Computed values

| crystal | symmetry | system | method | total energy per atom referenced to zero strain [meV atom⁻¹] | ⟨σ$_{∥}$⟩ (tension positive) [GPa] |
|---|---|---|---|---|---|
| tantalum tungsten carbide (TaWC$_{2}$) | No. 123 | under biaxial strain of +3.6% in the (100) plane, other dimensions fixed | CHGNet 0.3.0 (machine-learned potential) | 43.97 | 17.50 |
| K2PdCl4 | P4/mmm | +1.5% biaxial strain in the (001) plane, other dimensions held | PET-OMAD-S+D3(BJ) (machine-learned potential) | 1.565 | 0.602 |